Simulation summary

ZrTi₂MoZn₂ (Cmmm), [001] axis strained by +3%, remaining dimensions unchanged
functional: DFT-HSE06
average DOS within approximately ±0.2 eV of the Fermi level: 0.737 states/eV per atom
elastic strain energy: 8.618 meV atom⁻¹
σ_uniaxial (tensile > 0): 4.965 GPa

Ni₇Cu₂ (P3̄1m), at p = 12 GPa
functional: DFT (LDA)
average DOS within approximately ±0.2 eV of the Fermi level: 1.508 states/eV per atom
electron spin polarization in an energy window around E_F: -66.76 %
highest spin moment of any atom: 0.482 μ_B